When the etch step *Ru + *OH + HF(g) → *Ru-F + H2O(g) (HF turning OH into H2O; once the site has reacted with 1 HF) on bare RuO2(110) (1.18 nm² cell) is calculated with r2SCAN+rVV10 (remark: not checked against measurements; r2SCAN+rVV10's magnetism here may be an artefact), the binding energy of the reactant on the surface before reaction (negative if bound) is -1.14 eV, the energy of reaction between the separated reactants and the separated products is 1.28 eV, the energy of the separated products relative to the separated reactants, at the most favourable site found is 0.20 eV and the reaction energy from the separated reactants to the adsorbed products, before desorption is -1.13 eV.

When the ligand transfer F* + Al(CH3)3 → CH3* + AlF(CH3)2, which hands CH3 to a top In atom (originally bonded to 3 O and 3 F; already with 2 CH3 in place of as many F; already 2.7 Å from its original site) on In2O3(111) (bixbyite, Ia-3, fluorinated surface, 3.4 F/nm²) (1.78 nm² cell) is calculated with RPBE//r2SCAN+rVV10 (remark: not checked against measurements; the reagent may bind far more strongly at the surface's O), the binding energy of the reactant on the surface before reaction (negative if bound) is -0.46 eV.

When the etch step (*O)2SiF2 + CF3(g) → (*O)SiF2(CF3) + *O• (CF3• breaking the Si-O back bond, from the Si side; once the site has reacted with 1 HF) on α-cristobalite SiO2(101) surface with a coverage of 4.9 F/nm² (1.63 nm² cell) is calculated with r2SCAN+rVV10 (remark: not checked against measurements), the initial-state adsorption energy Ead (negative for binding) is -0.21 eV and the energy of reaction (infinitely separated reactants to product) is 2.18 eV.

When the reaction B(C2H5)3(g) + H* → B(C2H5)2* + C2H6(g) (exchange with a surface group; the molecule's C atom bonds to the surface group's H atom, and the rest of the molecule stays on the surface) at a surface Al atom on hydrogen-covered AlN(0001) (H on three top atoms in four, 1.00 nm² cell) is calculated with HSE06-D3(BJ)//r2SCAN+rVV10 (remark: not checked against measurements), the reactant Ead (negative for exothermic adsorption) is -1.18 eV, the net energy change from isolated reactants to isolated products is -0.67 eV, the reaction energy from isolated reactants to adsorbed products (before desorption) is -0.87 eV and the energy cost of releasing the product molecule from the surface into the gas phase is 0.20 eV.

When the ligand transfer F* + BBr3 → Br* + BFBr2, which hands Br to a top In atom (originally bonded to 6 F) on (01-12) facet of InF3 (1.17 nm² cell) is calculated with RPBE//r2SCAN+rVV10 (remark: not checked against measurements), the binding energy of the reactant on the surface before reaction (negative if bound) is -0.71 eV, the energy of reaction between the separated reactants and the separated products is -0.99 eV and the reaction energy from the separated reactants to the adsorbed products, before desorption is -0.46 eV.

We ran rev-vdW-DF2//r2SCAN+rVV10 on the etch step (*Si)2(*SiH)Si• + SF4(g) → (*Si)2(*SiH)SiF + SF3(g) (the dangling bond taking F from SF4) on Si(100)-(2×1), with one H on each dimer atom (1.18 nm² cell) (remark: not checked against measurements) and found that its initial-state adsorption energy Ead (negative for binding) is -0.59 eV and its reaction energy from separated reactants to adsorbed products is -2.05 eV.

When the reaction GeH3C4H9(g) → GeH2C4H9* + H* (dissociative adsorption) at the two atoms of one dimer (bare Ge and bare Ge) on Ge(001)-(2×1):H surface, apart from the reacting sites (2.56 nm² cell) is calculated with rev-vdW-DF2//r2SCAN+rVV10 (remark: not checked against measurements), the pre-reaction adsorption energy, negative when bound is -0.55 eV and the E_rxn (product vs. separated reactants) is -1.62 eV.

When the etch step (*C)3CH + I(g) → (*C)3C• + HI(g) (I• taking H) on C(111):H diamond surface, one H per top C atom (0.88 nm² cell) is calculated with r2SCAN+rVV10 (remark: not checked against measurements; the gas has taken charge in one state, which semilocal DFT tends to put too low; without the halogen atom's spin-orbit coupling), the binding energy of the reactant on the surface before reaction (negative if bound) is -0.78 eV.